DFT results

Formula & System & Theory & Remark & (+/0) charge transition level below the CBM [eV] & (0/-) charge transition level below the CBM [eV] & (+/0) charge transition level above the VBM [eV] & (0/-) charge transition level above the VBM [eV] \\
\hline
N on O's site in amorphous Ga-Zn oxide (Ga:Zn = 1:2) & at an O site originally bonded to Ga at 1.89 Å, Ga at 1.95 Å, Zn at 2.09 Å, Zn at 2.15 Å & DD-PBE0 & a learned potential made the glass; not checked against measurements, and a related check on crystals missed; a single hole may be bound too weakly; one site in one model; may include the glass's own relaxation & 1.17 & 1.70 & 2.84 & 2.30 \\